{"formula": "potassium magnesium hydride (K₂MgH₄)", "sg": "I4/mmm", "case": "(001) facet, slab thickness = 20.1 Å", "xc": "HSE06", "distance between the film's outermost nuclei [Å]": 17.56, "shortest distance between two atoms [Å]": 1.992}